DFT results

Calculations on InCu7O4 (#12) with MACE-MPA-0 (machine-learned potential) yield an arithmetic mean of the Voigt and Reuss shear moduli of 8.00 GPa, an isotropic Young's modulus in the Voigt–Reuss–Hill (VRH) scheme of 23.07 GPa, a Poisson's ratio νH in the Hill approximation of 0.442, a longitudinal sound velocity vl (polycrystalline) of 3.575 km s⁻¹, an isotropic aggregate VS of 1.157 km s⁻¹ and a Debye temperature ΘD from the average sound velocity of 161.0 K. With PET-OMat-S (machine-learned potential), we obtain for W2RuIrO8 (#35) an arithmetic mean of the Voigt and Reuss shear moduli of 94.49 GPa, an isotropic Young's modulus in the Voigt–Reuss–Hill (VRH) scheme of 250.2 GPa, a Poisson's ratio νH in the Hill approximation of 0.324, a longitudinal sound velocity vl (polycrystalline) of 6.177 km s⁻¹, an isotropic aggregate VS of 3.154 km s⁻¹ and a Debye temperature ΘD from the average sound velocity of 466.2 K. Calculations on Co3SeSn2S (#160) with PET-OMat-S (machine-learned potential) yield an arithmetic mean of the Voigt and Reuss shear moduli of 55.96 GPa, an isotropic Young's modulus in the Voigt–Reuss–Hill (VRH) scheme of 140.9 GPa, a second-order elastic constant C11 of 167.6 GPa, a second-order elastic constant C12 of 61.54 GPa, a second-order elastic constant C13 of 58.84 GPa and a second-order elastic constant C33 of 182.8 GPa. Calculations on ScTaFe2 (Fm-3m) (on the lattice of TiTaFe2) with SevenNet-l3i5 (machine-learned potential) yield an arithmetic mean of the Voigt and Reuss shear moduli of 51.09 GPa, an isotropic Young's modulus in the Voigt–Reuss–Hill (VRH) scheme of 142.5 GPa, a second-order elastic constant C11 of 321.5 GPa, a second-order elastic constant C12 of 177.7 GPa, a second-order elastic constant C44 of 40.53 GPa and a Poisson's ratio νH in the Hill approximation of 0.395. Calculations on GaAlAs2 (#31) with GFN1-xTB (tight binding) yield an arithmetic mean of the Voigt and Reuss shear moduli of 28.99 GPa, an isotropic Young's modulus in the Voigt–Reuss–Hill (VRH) scheme of 75.23 GPa, a Poisson's ratio νH in the Hill approximation of 0.297, an empirically estimated Vickers hardness of 4.378 GPa, a longitudinal sound velocity vl (polycrystalline) of 4.734 km s⁻¹ and an isotropic aggregate VS of 2.542 km s⁻¹. With GFN1-xTB (tight binding), we obtain for InP (#194) an arithmetic mean of the Voigt and Reuss shear moduli of 41.42 GPa, an isotropic Young's modulus in the Voigt–Reuss–Hill (VRH) scheme of 108.0 GPa, an E − EZB of 108.2 meV atom⁻¹, a Poisson's ratio νH in the Hill approximation of 0.304, a longitudinal sound velocity vl (polycrystalline) of 4.999 km s⁻¹ and an isotropic aggregate VS of 2.654 km s⁻¹. As measured, InP (F-43m) has a shear modulus of 34 GPa, a Poisson's ratio of 0.36, a longitudinal speed of sound of 5.13 km/s and a transverse speed of sound of 3.1 km/s. As measured, InP (zincblende, F-43m) has a Young's modulus of 92 GPa (single crystal, 300 K, any direction within (111) plane, derived from measured elastic constants, ultrasound velocity). With EAM (force field), we obtain for Fe2Co3Ni3 (#99) an arithmetic mean of the Voigt and Reuss shear moduli of 60.44 GPa, an isotropic Young's modulus in the Voigt–Reuss–Hill (VRH) scheme of 161.1 GPa, a second-order elastic constant C11 of 194.0 GPa, a second-order elastic constant C12 of 143.7 GPa, a second-order elastic constant C13 of 143.6 GPa and a second-order elastic constant C33 of 193.0 GPa. With PET-OMat-S (machine-learned potential), we obtain for NbRuNiSi2 (#119) an arithmetic mean of the Voigt and Reuss shear moduli of 64.53 GPa, an isotropic Young's modulus in the Voigt–Reuss–Hill (VRH) scheme of 173.8 GPa, a second-order elastic constant C11 of 244.8 GPa, a second-order elastic constant C12 of 161.5 GPa, a second-order elastic constant C13 of 146.6 GPa and a second-order elastic constant C33 of 310.6 GPa. With SevenNet-0 (machine-learned potential), we obtain for ScAlO3 (#146) (50% unlike-species pairs, R3 ordering) an arithmetic mean of the Voigt and Reuss shear moduli of 89.95 GPa, an isotropic Young's modulus in the Voigt–Reuss–Hill (VRH) scheme of 234.0 GPa, an ω_max(Γ) of the simulation cell of 732.4 1/cm, an energy difference ΔE with respect to the R3c ordered configuration of 28.01 meV atom⁻¹, a Poisson's ratio νH in the Hill approximation of 0.300 and a longitudinal sound velocity vl (polycrystalline) of 9.031 km s⁻¹. Experiment gives ScAlO3 (perovskite, Pnma) a shear modulus of 140 GPa (isotropic aggregate) and a longitudinal speed of sound of 10.08 km/s (isotropic aggregate value). With PET-OMat-S (machine-learned potential), we obtain for simple cubic Sn an arithmetic mean of the Voigt and Reuss shear moduli of 15.31 GPa, an isotropic Young's modulus in the Voigt–Reuss–Hill (VRH) scheme of 41.42 GPa and an ω_max(Γ) of the simulation cell of 110.2 1/cm. Experiment gives Sn (tetragonal, I41/amd) a shear modulus of 20.4 GPa (polycrystal). Experiment gives Sn (β, I41/amd) a Young's modulus of 49.9 GPa (293 K). With MACE-MPA-0 (machine-learned potential), we obtain for Zn3SSeTe (#156) an arithmetic mean of the Voigt and Reuss shear moduli of 22.49 GPa, an isotropic Young's modulus in the Voigt–Reuss–Hill (VRH) scheme of 58.85 GPa, a second-order elastic constant C11 of 85.44 GPa, a second-order elastic constant C12 of 34.59 GPa, a second-order elastic constant C13 of 29.75 GPa and a second-order elastic constant C33 of 102.5 GPa. With PBEsol+D3(BJ), we obtain for Sr3PBi (#221) an arithmetic mean of the Voigt and Reuss shear moduli of 25.31 GPa, an isotropic Young's modulus in the Voigt–Reuss–Hill (VRH) scheme of 61.52 GPa, a second-order elastic constant C11 of 98.45 GPa, a second-order elastic constant C12 of 4.77 GPa, a second-order elastic constant C44 of 16.33 GPa and a Poisson's ratio νH in the Hill approximation of 0.215. With MACE-MPA-0 (machine-learned potential), we obtain for RuCoNiAl3 (P4mm) an arithmetic mean of the Voigt and Reuss shear moduli of 100.5 GPa, an isotropic Young's modulus in the Voigt–Reuss–Hill (VRH) scheme of 253.7 GPa, a second-order elastic constant C11 of 284.1 GPa, a second-order elastic constant C12 of 132.0 GPa, a second-order elastic constant C13 of 117.4 GPa and a second-order elastic constant C33 of 302.2 GPa. With Stillinger-Weber (force field), we obtain for CdZnSe2 (#160) an arithmetic mean of the Voigt and Reuss shear moduli of 30.04 GPa, an isotropic Young's modulus in the Voigt–Reuss–Hill (VRH) scheme of 77.28 GPa, a second-order elastic constant C11 of 112.5 GPa, a second-order elastic constant C12 of 43.00 GPa, a second-order elastic constant C13 of 34.60 GPa and a second-order elastic constant C33 of 95.82 GPa. With PET-OMat-S (machine-learned potential), we obtain for Mo3RuPd2Si3 (P3m1) an arithmetic mean of the Voigt and Reuss shear moduli of 27.36 GPa, an isotropic Young's modulus in the Voigt–Reuss–Hill (VRH) scheme of 77.88 GPa, a second-order elastic constant C11 of 215.3 GPa, a second-order elastic constant C12 of 171.0 GPa, a second-order elastic constant C13 of 131.6 GPa and a second-order elastic constant C33 of 224.7 GPa. Calculations on CaAlGaSe4 (#82) with PET-MAD-S 1.6 (machine-learned potential) yield an arithmetic mean of the Voigt and Reuss shear moduli of 12.30 GPa, an isotropic Young's modulus in the Voigt–Reuss–Hill (VRH) scheme of 32.17 GPa, a second-order elastic constant C11 of 69.76 GPa, a second-order elastic constant C12 of 21.29 GPa, a second-order elastic constant C13 of 22.87 GPa and a second-order elastic constant C33 of 22.85 GPa. With LDA, we obtain for BAlAsSb (#25) an arithmetic mean of the Voigt and Reuss shear moduli of 52.97 GPa and an isotropic Young's modulus in the Voigt–Reuss–Hill (VRH) scheme of 131.2 GPa. Calculations on skutterudite IrSb3 with r2SCAN yield an arithmetic mean of the Voigt and Reuss shear moduli of 68.89 GPa, an isotropic Young's modulus in the Voigt–Reuss–Hill (VRH) scheme of 170.5 GPa, a second-order elastic constant C11 of 219.6 GPa, a second-order elastic constant C12 of 52.61 GPa and a second-order elastic constant C44 of 60.58 GPa. With rigid-ion Morse (force field), we obtain for TiSiO4 (P2) an arithmetic mean of the Voigt and Reuss shear moduli of 23.60 GPa, an isotropic Young's modulus in the Voigt–Reuss–Hill (VRH) scheme of 49.67 GPa, a Poisson's ratio νH in the Hill approximation of 0.052, a longitudinal sound velocity vl (polycrystalline) of 4.477 km s⁻¹, an isotropic aggregate VS of 3.077 km s⁻¹ and a Debye temperature ΘD from the average sound velocity of 399.6 K. With SevenNet-l3i5 (machine-learned potential), we obtain for SnSi4C2Ge3 (#8) an arithmetic mean of the Voigt and Reuss shear moduli of 32.68 GPa, an isotropic Young's modulus in the Voigt–Reuss–Hill (VRH) scheme of 88.16 GPa, a Poisson's ratio νH in the Hill approximation of 0.349, an empirically estimated Vickers hardness of 4.934 GPa, a longitudinal sound velocity vl (polycrystalline) of 5.623 km s⁻¹ and an isotropic aggregate VS of 2.709 km s⁻¹. With rigid-ion Morse (force field), we obtain for Mg3ZnSi2O8 (#166) an arithmetic mean of the Voigt and Reuss shear moduli of 100.5 GPa, an isotropic Young's modulus in the Voigt–Reuss–Hill (VRH) scheme of 255.5 GPa, a second-order elastic constant C11 of 323.4 GPa, a second-order elastic constant C12 of 121.5 GPa, a second-order elastic constant C13 of 110.6 GPa and a second-order elastic constant C33 of 337.5 GPa. Calculations on CoAuZn3 (#156) with MACE-MPA-0 (machine-learned potential) yield an arithmetic mean of the Voigt and Reuss shear moduli of 34.43 GPa, an isotropic Young's modulus in the Voigt–Reuss–Hill (VRH) scheme of 92.22 GPa, a second-order elastic constant C11 of 140.4 GPa, a second-order elastic constant C12 of 77.67 GPa, a second-order elastic constant C13 of 61.25 GPa and a second-order elastic constant C33 of 181.3 GPa. Calculations on Ti4Al2CO (P-3m1) with MACE-MPA-0 (machine-learned potential) yield an arithmetic mean of the Voigt and Reuss shear moduli of 90.39 GPa, an isotropic Young's modulus in the Voigt–Reuss–Hill (VRH) scheme of 227.3 GPa, a second-order elastic constant C11 of 250.2 GPa, a second-order elastic constant C12 of 95.04 GPa, a second-order elastic constant C13 of 106.0 GPa and a second-order elastic constant C33 of 298.0 GPa. Calculations on Mg4GeSiO8 (F-43m) (on the lattice of Mg4SnSiO8) with r2SCAN yield an arithmetic mean of the Voigt and Reuss shear moduli of 100.3 GPa, an isotropic Young's modulus in the Voigt–Reuss–Hill (VRH) scheme of 241.2 GPa, a second-order elastic constant C11 of 237.9 GPa, a second-order elastic constant C12 of 83.51 GPa and a second-order elastic constant C44 of 119.5 GPa.